DFT results

HSE06 run on polar orthorhombic hafnium(IV) oxide [Pca2_1], V_O–V_O complex, charge +1, spin 1/2, on the O site with 3 Hf at a mean 2.10 Å and the O site with 4 Hf at a mean 2.18 Å, about C1 symmetry, nucleus: O with 3 Hf at 2.05 to 2.16 Å, 2.11 Å from the atom with the most spin (remark: the electron may be partly the host's own) finished: principal ¹⁷O hyperfine value (smallest in size) = -7.77 MHz, principal ¹⁷O hyperfine value (middle in size) = -8.01 MHz, principal ¹⁷O hyperfine value (largest in size) = -16.9 MHz, core-polarization part of the isotropic ¹⁷O hyperfine coupling = 2.19 MHz
HSE06 run on α-quartz silicon(IV) oxide, Al_Si–V_O complex, charge 0, spin 1/2, about C1 symmetry, nucleus: O with 2 Si at 1.60 to 1.62 Å, 1.6 Å from the atom with the most spin, the lower in isotropic coupling's size of 2 such (remark: this charge is never the stable one) finished: principal ¹⁷O hyperfine value (smallest in size) = -25.2 MHz, principal ¹⁷O hyperfine value (middle in size) = -26.0 MHz, principal ¹⁷O hyperfine value (largest in size) = -61.6 MHz, core-polarization part of the isotropic ¹⁷O hyperfine coupling = 9.09 MHz
HSE06 run on θ-Al2O3 [C2/m], vacancy of Al next to a vacancy of O, charge +1, spin 1, on the Al site with 4 O at a mean 1.77 Å and the O site with 3 Al at a mean 1.83 Å, about C1 symmetry, nucleus: O with 3 Al at 1.79 to 1.94 Å, 4.8 Å from the atom with the most spin finished: principal ¹⁷O hyperfine value (smallest in size) = 14.1 MHz, principal ¹⁷O hyperfine value (middle in size) = 14.2 MHz, principal ¹⁷O hyperfine value (largest in size) = -103 MHz, core-polarization part of the isotropic ¹⁷O hyperfine coupling = 33.0 MHz